Calculations on the (010) surface plane of monoclinic Ag₂CdSiSeTe₃ in No. 8 (4.4 Å thick) with HSE06 yield a surface energy of 0.3 J/m2.

With r2SCAN, we obtain for the (010) surface of BeZnS2 in Pmn21 (7.2 Å film) a surface energy of 0.6 J/m2.

Calculations on the (100) surface plane of orthorhombic VW in No. 65 (10.7 Å thick) with PBEsol yield a surface energy of 3.8 J/m2.

Calculations on the (100) surface plane of tetragonal In₄SbTe₃ in No. 139 (15.3 Å thick) with r²SCAN+SOC (remark: doubtful: it includes the strain energy of another functional's geometry) yield a surface energy of 0.3 J/m2.

Calculations on the (001) surface plane of monoclinic Mg₄CuGa in No. 15 (9.5 Å thick) with SG4 (remark: doubtful: it includes the strain energy of another functional's geometry) yield a surface energy of 1.0 J/m2.

With PBEsol, we obtain for the (001) surface plane of monoclinic PtNiZn₃ in No. 15 (6.4 Å thick) a surface energy of 1.4 J/m2.

Calculations on the (110) surface of Mg3HfAu4 in P4/mmm (6.9 Å film) with HSE06 (remark: doubtful: it includes the strain energy of another functional's geometry) yield a surface energy of 1.1 J/m2.

With MACE-MPA-0 (machine-learned potential), we obtain for the (100) surface plane of orthorhombic SrSeO₄ in No. 63 (11.2 Å thick) a surface energy of 0.3 J/m2.

Calculations on the (0001) surface plane of hexagonal Co in No. 191 (4.0 Å thick) with MEAM (force field) yield a surface energy of 2.1 J/m2. Experimentally, Co (phase not stated) has a mean surface energy of 1.95 J/m² (at melting point).

With WC, we obtain for the (111) surface plane of antifluorite Mg₂C (15.7 Å thick) (remark: doubtful: it includes the strain energy of another functional's geometry) a surface energy of 0.9 J/m2.

Calculations on the (100) surface of HfTi4MoN6 in C2/m (9.1 Å film) with HSE06 (remark: doubtful: it includes the strain energy of another functional's geometry) yield a surface energy of 2.5 J/m2.

Calculations on the (0001) surface of Ag7Cu2 in R-3 (13.6 Å film) with PBEsol yield a surface energy of 1.0 J/m2.

Calculations on the (100) surface of Ag2CuInS4 in I-4 (11.2 Å film) with HSEsol (remark: doubtful: it includes the strain energy of another functional's geometry) yield a surface energy of 0.2 J/m2.

With HSE06, we obtain for the (110) surface plane of cubic TiRuRhIn in No. 216 (6.6 Å thick) (remark: doubtful: it includes the strain energy of another functional's geometry) a surface energy of 2.2 J/m2.

With PBEsol, we obtain for the (100) surface plane of tetragonal BaAg₂BSe₄ in No. 121 (13.6 Å thick) a surface energy of 0.4 J/m2.

Calculations on the (001) surface plane of tetragonal Ca₈Y in No. 139 (10.9 Å thick) with r²SCAN+SOC (remark: doubtful: it includes the strain energy of another functional's geometry) yield a surface energy of 0.5 J/m2.

Calculations on the (11-20) surface plane of rhombohedral Ba₂Rh₂Zn in No. 166 (6.7 Å thick) with MACE-MPA-0 (machine-learned potential) yield a surface energy of 0.5 J/m2.

Calculations on the (101) surface of MgY5Sc4 in P4/mmm (10.2 Å film) with HSE06 (remark: doubtful: it includes the strain energy of another functional's geometry) yield a surface energy of 1.0 J/m2.

With r2SCAN, we obtain for the (10-10) surface of Hf3AuCu2Zn3 in P-62m (6.0 Å film) a surface energy of 2.4 J/m2.

Calculations on the (101) surface of Mn3B2 in P4/mbm (7.7 Å film) with HSE06 (remark: doubtful: it includes the strain energy of another functional's geometry) yield a surface energy of 2.4 J/m2.

Calculations on the (100) surface plane of tetragonal SrPdRuGe₂ in No. 119 (8.4 Å thick) with rMS-RPBEl (remark: doubtful: it includes the strain energy of another functional's geometry) yield a surface energy of 1.2 J/m2.

With WC, we obtain for the (100) surface plane of MnP-type RhAs (8.4 Å thick) (remark: doubtful: it includes the strain energy of another functional's geometry) a surface energy of 1.9 J/m2.

Calculations on the (10-10) surface plane of hexagonal Y₃Ag₃Si₂Ge in No. 189 (6.0 Å thick) with PBEsol yield a surface energy of 1.7 J/m2.

Calculations on the (111) surface of UAl3 in Pm-3m (4.9 Å film) with PBEsol+SOC (remark: not the ground state) yield a surface energy of 1.7 J/m2.